Q: What does DFT-LDA give for LiSnAs in R-3m (-2% (10-10) biaxial strain)?
A: The E_strain is 5.043 meV atom⁻¹ and the ⟨σ∥⟩ (tension positive) is -1.865 GPa.

Q: What does PET-MAD-S 1.6 (machine-learned potential) give for Y3Au2Zn in P4/mmm (remark: without LO-TO splitting)?
A: The highest Γ-point phonon frequency is 162 cm-1.

Q: What does DFT (PBEsol) give for HfWO4 in I41md (remark: without LO-TO splitting)?
A: The highest Γ-point phonon frequency is 725 cm-1.

Q: What does DFT (PBEsol) give for Mg2Zn3S4Se in R3m?
A: The lowest optical phonon frequency at Γ (imaginary shown as negative) is 33.45 cm-1.

Q: What does r2SCAN meta-GGA give for BaCaCu2Si2 in P-3m1?
A: The E_f is -0.36 eV atom⁻¹.

Task: estimate the r2SCAN meta-GGA result for ZrCuAl in P63/mmc (on the lattice of TiCuAl).
Answer: average nearest-neighbour interatomic distance 2.562 Å and mean bond length between the Zr site and its 14 nearest neighbours 2.819 Å

Q: What does r2SCAN meta-GGA give for AgNO3 in R-3c?
A: The lattice constant a is 5.157 Å, the unit-cell parameter c is 17.04 Å, the crystal density is 4.312 g/cc, the average nearest-neighbour interatomic distance is 1.494 Å, the min. O–1NN distance is 1.257 Å and the maximum first-shell bond length around oxygen is 1.257 Å.
Experiment gives it a = 5.203, c = 17.045 Å (calcite type (NaNO3 structure), hexagonal cell, 437 K). Experiment gives AgNO3 (Pbca) a density of 4.35 g/cm³ (298 K).

Q: What does DFT (PBEsol) give for ScNbB2 in Amm2?
A: The electron-phonon resistivity at 300 K is 29.7 uOhm cm.

Q: What does DFT-LDA give for Zn3S2Se in P31m?
A: The calculated band-gap energy is 1.52 eV.

Q: What does r2SCAN meta-GGA give for RuTiAl in I4mm?
A: The volume per atom is 14.7 Å³/atom.

Q: What does DFT-LDA give for ordered HgSe0.25Te0.75 in P-4m2?
A: The lowest optical phonon frequency at Γ (imaginary shown as negative) is 16.38 cm-1.

Task: estimate the PET-OMat-S (machine-learned potential) result for Ti2Ru4NiAl3 in P4mm.
Answer: K0 189 GPa